First-principles data

According to PBEsol on HSE06 geometries, the nitrogen–nitrogen complex (NO–NO) in alpha-aluminum(III) oxide [R-3c, no. 167] (charge +2, spin 1, about C1 symmetry, nucleus: Al with 4 O at 1.74 to 2.08 Å and 2 N at 1.94 to 2.08 Å, 1.94 Å from the atom with the most spin) (remark: the isotropic part lacks core polarization) has an isotropic component of the aluminum-27 hyperfine interaction of 3.32 MHz and a b(²⁷Al) = (A_∥ − A_iso)/2 of 2.71 MHz.